At the r2SCAN+rVV10 level, the (101) surface of LiBTe2 [I-42d] shows a surface energy of 0.4 J/m².

At the r²SCAN level, a (111)-oriented surface of Ca3Sc4O8 [C2/m, no. 12] shows a surface energy of 1.2 J/m².

At the r²SCAN level, a (111)-oriented surface of Tl2Ta4O11 [C2/c, no. 15] shows a surface energy of 0.9 J/m².

According to r2SCAN+rVV10, a (100)-oriented surface of ordered LiZnIn0.5Ga2.5As4 [Pmm2, no. 25] has a surface energy of 0.8 J/m².

At the r²SCAN level, the (11-20) surface of C14 WBe2 [P63/mmc] shows a surface energy of 3.5 J/m².

According to r²SCAN, a (001)-oriented surface of Be3V2O8 [C2, no. 5] has a surface energy of 0.6 J/m².

According to r2SCAN+D4, a (001)-oriented surface of BiAsO3 [P2_1, no. 4] has a surface energy of 0.2 J/m².

At the r2SCAN+rVV10 level, a (110)-oriented surface of TlNbI3Br2Cl [Cc, no. 9] (remark: may be polar) shows a surface energy of 0.2 J/m².

According to r²SCAN, the (001) surface of PtSiS [Pbca] has a surface energy of 0.6 J/m².

At the r²SCAN level, a (10-13)-oriented surface of Ca3Mg6Ge2Si3 [P6_3/m, no. 176] (remark: perhaps lowered by a distortion) shows a surface energy of 1.0 J/m².

According to r²SCAN, a (103)-oriented surface of Ca2LaNdO4 [Imma, no. 74] has a surface energy of 1.0 J/m².

According to r²SCAN, a (101)-oriented surface of ZrNb5C5 [C2/m, no. 12] has a surface energy of 1.9 J/m².